Simulation summary

InGa₆P₇ (space group Imm2)
functional: HSE06
calculated E_gap: 2.17 eV

Mo3Ag (space group P2/m)
functional: HSE06
calculated E_gap: 0.00 eV

Sn2Ge3Se2Te3 (space group R3m)
functional: GW (G₀W₀@r²SCAN)
calculated E_gap: 0.36 eV

Zn₂P₂O₇ (zinc pyrophosphate) (space group C2/c)
functional: DD-RSH-CAM+SOC
calculated E_gap: 8.56 eV